Compound & Space group & Case & Theory & Remark & Result \\
\hline
zinc-blende GaP & - & Mg$_\text{Ga}$–Mg$_\text{Ga}$ center, charge -1, spin 1/2, about C2v symmetry, nucleus: Ga with 4 P at 2.35 to 2.37 Å, 5.97 Å from the atom with the most spin, mean of 2 alike & DFT-HSE06 & probably depends on the cell's size; rough, as it's sensitive to the k-mesh; the isotropic part lacks core polarization & ⁶⁹Ga principal hyperfine coupling constant (smallest in magnitude) -4.38 MHz; ⁶⁹Ga principal hyperfine coupling constant (second largest in magnitude) -18.0 MHz; largest-magnitude principal value of the ⁶⁹Ga hyperfine tensor -18.7 MHz \\
diamond cubic Si & Fd-3m & Au on Si's site next to S on Si's site, net spin 1 μB at charge 0 and 0 μB at charge -1 & HISS & such values missed their lab check & vertical emission energy for radiative capture of an electron by the defect in charge state 0 0.09 eV; vertical optical ionization energy, electron to the conduction band, initial charge state -1 0.39 eV; E$_{em}$^vert (h⁺ capture, initial q = -1) 1.03 eV; E$_{abs}$ for hole photoemission to the valence band from q = 0 (vertical) 1.33 eV \\
a-InZnO (In:Zn = 2:1) & - & O atom (bonded to 2 In and 1 Zn; 3.24 Å from the defect) at an O vacancy (charge 0; the missing O was bonded to 4 In; nearest metals In at 1.7 Å, In at 2.4 Å, In at 2.5 Å, In at 2.8 Å and Zn at 3.7 Å) & DFT-r2SCAN & such values missed their lab check; a learned potential made the glass; includes a lasting rearrangement of the glass & ¹⁷O quadrupole coupling C_Q (eQV_zz/h) 4.63 MHz; η$_Q$ 0.55 \\
V_O + H + F complex near the a-SiO$_2$/a-InGaZnO$_4$ interface & - & distance from interface 1 into the amorphous SiO$_2$: 1.6 Å & HISS & one site in one model; shallow levels aren't counted; includes a wider rearrangement of the stack & stable charge q between the valence and conduction band edges of a-InGaZnO$_4$ 2 e \\
decomposition of adsorbed CH$_3$OH to adsorbed CH$_3$ and adsorbed OH on Ru(0001) with 5.9 preadsorbed O atoms per nm² & - & A = 1.02 nm² & harmonic transition-state theory on optB88-vdW//rev-vdW-DF2 & the same calculation in rev-vdW-DF2 missed its lab check on clean surfaces' barriers & log10(k$_f$/s⁻¹) at 200 °C -6.2; log10(k$_f$/s⁻¹) at 300 °C -2.8; log10(k$_f$/s⁻¹) at 400 °C -0.4; log10(k$_{rev}$/s⁻¹) at 300 °C, per site at unit coverages -2.0; log₁₀ of the reaction probability per gas-surface collision at 300 °C, without blocking by the layer -10.5 \\
low-cristobalite SiO$_2$(101) (single-silanol coverage: 4.9 nm⁻²) & - & band of the torsion of OH bonded to Si (2 modes per cell) at the reacting site before the step Zr-O-H* + HfCl4 → Zr-O-HfCl3* + HCl (earlier: ZrCl4 binds at O-H and loses Cl as HCl, then H2O replaces the grafted group's Cl with OH, releasing HCl (three times)), simulation cell of 1.6 nm² & r2SCAN+rVV10 & such values missed their lab check in r2SCAN+rVV10 & intensity-weighted band center in the harmonic approximation 823 cm^-1; harmonic frequency ω of the deuterated analog (D for H) 575 cm^-1 \\
amorphous TiSi2O6 & - & one HCl molecule, at one cell's lowest site, centred 2.46 Å from the nearest atom of the undisturbed glass, closest contact H to O 1.63 Å & PBE0-D3(BJ) on r2SCAN+rVV10 geometries & not checked against measurements; a learned potential made the glass; for the intact gas, which may also react with the glass & incorporation energy E$_{inc}$ (free-gas reference, negative means bound) -0.22 eV \\
F-terminated α-Al$_2$O$_3$(0001) (10.2 F/nm²) & - & reaction Al* + NMe3(g) → Al(NMe3)* at a top Al atom (originally bonded to 3 F and 3 O), reconstructed surface, 1.37 nm² cell & ωB97M-V//r2SCAN+rVV10 & not checked against measurements; a state may be metastable; the surface has many rebuilt forms, and lower ones may exist & energy change on ligand uptake -1.85 eV \\
decomposition of surface-bound RhF$_6$ to surface-bound RhF$_5$ and F on Rh(111) with 15.9 coadsorbed Zn atoms per nm² & - & A = 1.01 nm² & rev-vdW-DF2 & further bonds break past the saddle & TS Rh···F distance (bond cleavage) 2.52 Å; ν‡ (magnitude of the imaginary frequency, fixed slab) 78 cm^-1; net adsorbate charge at the transition state from Bader analysis -2.34 e; E$_{ZPE}$(TS) − E$_{ZPE}$(IS) -0.04 eV \\
wurtzite ZnO, clean (10$\bar{1}$0) surface & - & ordered monolayer of the carboxylic acid C13H23F3O2 (R-COOH → RCOO* + H*, R = 12,12,12-trifluorododecyl, H* on a surface anion), areal density 2.39 nm⁻², 2-molecule supercell & rev-vdW-DF2 & this kind of calculation missed its lab check; such changes were mostly too negative & ΔΦ (vacuum level shift, no band bending) -0.68 eV \\
S/NiSi(010) (coverage 0.9 atoms nm⁻², clean starting surface, Pnma cell with b shortest) & - & cell area 1.13 nm² & r2SCAN+rVV10 & a rebuilt layer, which a real surface needn't reach; from a provisional projection; the starting surface has a lower form & initial-state average ICOHP of the back bonds to Ni left unbroken, for surface Si that gains 1 added S neighbors -1.83 eV; mean ICOHP per intact Si–Ni back bond in the modified surface, surface Si carrying 1 added S -2.09 eV \\
amorphous mixed oxide of indium, gallium and zinc in the atomic proportions 5:1:6 & - & O atom (neighbours Zn at 2.01 Å (which has 5 O), Zn at 2.02 Å (4 O), Zn at 2.12 Å (4 O), In at 2.21 Å (5 O)), quenched, defect-free, sample ID 7, 1 eV broadening applied, energy calibrant: measured ZnO peak & r2SCAN with a full core hole & not checked against measurements; a learned potential made the glass & σ$_{peak}$ (O K-edge absorption, 1st of 2 peaks) 1.01 Mb; cross section at the 2nd of 2 maxima in the O K-edge NEXAFS 0.77 Mb \\
bare CoSi2(111), ending in a Si-Co-Si trilayer & - & C atom (bonded to H, 2 C and Hf) of intact adsorbed HfCp(NMe2)3, coverage 0.91 per nm² & r2SCAN on r2SCAN+rVV10 geometries & partly dissociated, with a bond stretched by over 18% & ground-state partial charge on C from Bader analysis -0.37 e \\
the reaction Hf(NH2)Br4* → Hf(NH2)Br3* + Br* on Hf/N-terminated HfN(100) & - & - & harmonic transition-state theory on RPBE//rev-vdW-DF2 & - & log10(k$_f$/s⁻¹) at 200 °C 7.1; log10(k$_f$/s⁻¹) at 300 °C 8.1; log10(k$_f$/s⁻¹) at 400 °C 8.7; log10(k$_{rev}$/s⁻¹) at 300 °C, per site at unit coverages 2.8 \\
bulk GaF3 & R-3c & etch reaction GaF3(s) + 2 NMe3(g) → GaF3(NMe3)2(g) & HSE06-D3(BJ)//r2SCAN+rVV10 & only r2SCAN+rVV10 has a lab check's verdict & energy change of the overall reaction per etched atom -0.32 eV \\
reaction Ir(MeCp)(cod)* → Ir(cyclo[CH2CH2CHCHCH2CHCHCH])(MeCp)* + H* on Ir(100) & - & cod: 1,5-cyclooctadiene & optB88-vdW//rev-vdW-DF2 & the same calculation in rev-vdW-DF2 missed its lab check & activation energy from the adsorbed reactant 0.62 eV; transition-state energy relative to the gas-phase reactant -1.09 eV \\
rutile TiO2 & P42/mnm & Ir on Ti's site, charge +3, spin 1, about D2h symmetry, nucleus: O with 3 Ti at 1.94 to 2.00 Å, 4.56 Å from the atom with the most spin, mean of 8 alike & r2SCAN on HSE06 geometries & the ground state is unsure & Voronoi spin population of the atom 0.005 electrons \\
monoclinic HfO2(010) between Pt(111) electrodes & - & O atom (bonded to 1 Si at 1.68 Å and 2 Hf at 2.06 to 2.17 Å; bonded to the added Si; 3.9 Å into the monoclinic HfO2(010) from the electrode's outer plane) at Si on Hf's site (3.2 Å into the monoclinic HfO2(010) from the electrode's outer plane) in a stack & r2SCAN ΔSCF & atoms' shifts narrowly missed their lab check; one small model of the interface; atoms move off their sites & ΔE$_B$(O 1s) relative to the same atom in the defect-free system 1.02 eV \\
otherwise H-saturated Ge(110) & - & reaction Si3H8(g) → Si3H7* + H* (dissociative adsorption) at two bonded surface atoms (bare Ge and bare Ge), surface supercell of 1.36 nm² & r2SCAN+rVV10 & not checked against measurements & energy of adsorption before reaction, with negative values for bound states -0.51 eV; energy of the product relative to the separated reactants -1.81 eV \\
Ge substituting for Si near the interface of SiO$_2$ on Si$_3$N$_4$ & - & a-SiO$_2$ side, 0.9 Å from interface 2, local coordination 1 N + 3 O & DFT-r2SCAN & one site in one model; the same calculation in HSE06 missed its lab check & thermodynamic charge-state transition energy (0/-2) measured from the valence band top of amorphous Si$_3$N$_4$ 2.49 eV \\
an O vacancy near the interface of amorphous Al2O3 on β-Ga2O3(-201) & - & 1.1 Å into the amorphous Al2O3 from interface 1, at a site bonded to 3 Al & HISS & one site in one model; a metastable level in HSE06; not converged with the cell's size; a lower structure may be missing; the same calculation in HSE06 missed its lab check & (+2/+1) charge-state transition level above the valence-band edge of β-Ga$_2$O$_3$ 4.53 eV \\
amorphous mixed oxide of indium, gallium and zinc in the atomic proportions 5:1:3 & - & In atom (bonded to 6 O and 1 H; to 5 O without the defect; 1.92 Å from the defect) at an O vacancy holding one H (charge +1; as H on metal; the missing O was bonded to 2 In and 2 Zn; nearest metals In at 1.9 Å, Zn at 2.0 Å, Zn at 2.4 Å, In at 2.6 Å and Ga at 3.5 Å) & DFT-r2SCAN & such values missed their lab check, which had only other elements; a learned potential made the glass & ¹¹⁵In quadrupole coupling C_Q (eQV_zz/h) -162 MHz; η$_Q$ 0.27 \\
4H-SiC & - & B$_\text{Si}$–Cl$_\text{C}$ center, 4H polytype, charge 0, on the C site with 4 Si at 1.88 to 1.90 Å and the Si site with 4 C at 1.88 to 1.89 Å, atom: B with 3 C at 1.64 to 1.65 Å, part of the defect & DFT-r2SCAN & - & ground-state q$_{Bader}$(B) 1.79 e \\
free-standing Hf$_{0.5}$Zr$_{0.5}$O$_2$ slab (parent phase: polar orthorhombic Pca21, orientation: (011), cation layers: 8) & - & [001] polar axis, Hf and Zr on alternating atomic planes, pristine surfaces & r2SCAN+rVV10 & not checked against measurements & parent-crystal ΔE vs. bulk monoclinic (P21/c) 38.7 meV per cation \\
α-In$_2$Se$_3$-type monolayer In$_2$SSe$_2$ (S-In-Se-In-Se, bottom to top) & - & centred-middle-anion AbCaB stacking, both metals sixfold, clamped to the polar lattice, referenced to the polar form with its fourfold metal below & DFT-PBEsol & not checked against measurements & energy relative to the polar form 7.21 meV per 5-atom cell \\
m-ZrO$_2$ & - & Al$_\text{Zr}$–N$_\text{O}$ center, charge -1, spin 1/2, on the O site with 3 Zr at a mean 2.09 Å, about C1 symmetry, nucleus: Zr with 6 O at 2.04 to 2.29 Å and 1 N at 2.20 Å, 2.2 Å from the atom with the most spin & DD-PBE0 on HSE06 geometries & this charge is never the stable one & C$_Q$(⁹¹Zr) -23.3 MHz; Voronoi spin population of the atom 0.001 electrons \\
amorphous Ga-Zn oxide (Ga:Zn = 1:5) & - & O atom (of a hydroxyl; neighbours Zn at 1.94 Å (which has 4 O), Zn at 2.01 Å (4 O), Zn at 2.10 Å (4 O); H at 0.994 Å; 0.99 Å from the defect) at interstitial H (charge +1; as a hydroxyl; nearest metals Zn at 2.5 Å, Ga at 2.5 Å, Zn at 2.5 Å, Zn at 2.6 Å and Zn at 2.7 Å) & LAK ΔSCF on r2SCAN geometries & a learned potential made the glass; without the cell's charged background, about 0.2 eV higher per unit of positive charge & O 1s core-level binding energy shift relative to the O average in the defect-free film 1.17 eV \\
amorphous InGaZnO$_4$ with 6.9 OH/nm² & - & band of the rock of CH3 bonded to C (mixed with the rock of CH2 bonded to C and O; the highest in wavenumber of 3 such; 3 modes per cell) at the reacting site after the step O-H* + Si(OEt)4 → O-Si(OEt)3* + EtOH, simulation cell of 1.2 nm² & DFT-PBEsol & such values missed their lab check in r2SCAN+rVV10; one small patch, and a learned potential made the glass; the product may have lower forms & intensity-weighted band center in the harmonic approximation 1138 cm^-1 \\
wurtzite AlN & - & Zn$_\text{Al}$, charge +1, spin 1, about Cs symmetry, nucleus: N with 3 Al at 1.91 Å and 1 Zn at 2.15 Å, with the most spin, mean of 2 alike & r2SCAN on HSE06 geometries & - & quadrupolar coupling constant C$_Q$ for nitrogen-14 4.33 MHz; Voronoi spin population of the atom 0.483 electrons \\
amorphous Ga-Zn oxide (Ga:Zn = 5:1) & - & O atom (bonded to 3 Ga and 1 Zn; 3.73 Å from the defect) at an O vacancy holding one H (charge +1; as H on metal; the missing O was bonded to 3 Ga; nearest metals Ga at 1.7 Å, Ga at 2.3 Å, Ga at 2.5 Å, Ga at 2.9 Å and Ga at 3.3 Å) & DFT-r2SCAN & such values missed their lab check; a learned potential made the glass & ¹⁷O quadrupole coupling C_Q (eQV_zz/h) 3.21 MHz; η$_Q$ 0.32 \\
insertion reaction B(CH$_3$)$_3$ + SiHCl → CH$_3$B(CH$_3$)SiHClCH$_3$ in the gas phase & - & - & ωB97X-D3(BJ) & - & reacting B-C bond length in reactant 1 1.58 Å; Mayer's bond order for the reacting boron-carbon bond in the first-listed reactant 1.19; B Hirshfeld charge (first reactant) 0.20 e \\
bare monoclinic HfO2(-111) & - & band of the antisymmetric Mo-F stretch of F bonded to Hf and Mo (one mode per cell) at the reacting site after the step MoF6 → MoF5* + F*, 1.3 nm² cell & DFT-PBEsol & other bonds also changed, which the equation doesn't show; the product may have lower forms & average length of the stretching bonds 2.081 Å \\